First-principles data

Compound & Case & Method & Remark & Activation energy from the adsorbed state [eV] & Energy of the transition state relative to the isolated reactants [eV] & Energy barrier of the back reaction from the adsorbed products [eV] & Overall barrier including desorption (largest rise from any state to a later one) [eV] \\
\hline
Si(111), with one F on each top Si atom & etch step (*Si)3Si• + CF4(g) → (*Si)3SiF + CF3(g) (the dangling bond taking F from CF4), 1.15 nm² cell & RPBE//r2SCAN+rVV10 & r2SCAN+rVV10 missed its lab check on barriers; semilocal DFT tends to lower or remove radicals' barriers & 0.97 & 1.10 & 1.13 & 1.10 \\